r2SCAN on HSE06 geometries run on h-BN in P63/mmc, N on B's site next to interstitial H, at the measured lattice, charge -2, spin 1/2, about C1 symmetry, nucleus: N with 3 B at 1.42 to 1.53 Å, 2.49 Å from the atom with the most spin (remark: in a test radical the isotropic part was over 25% off the all-electron value) finished: isotropic hyperfine parameter A_iso of ¹⁴N = 7.55 MHz, dipolar hyperfine coupling T of ¹⁴N (A∥ = A_iso + 2T) = 1.17 MHz
DD-PBE0 on HSE06 geometries run on wurtzite aluminum nitride in P63mc, scandium-hafnium pair (Sc_Al–Hf_Al), charge 0, spin 1/2, about C1 symmetry, nucleus: N with 3 Al at 1.87 to 1.90 Å and 1 Hf at 2.09 Å, 4.88 Å from the atom with the most spin finished: isotropic hyperfine parameter A_iso of ¹⁴N = 9.29 MHz, dipolar hyperfine coupling T of ¹⁴N (A∥ = A_iso + 2T) = 1.39 MHz, C_Q(¹⁴N) = -0.92 MHz, spin density integrated over the atom's Voronoi cell = 0.030 electrons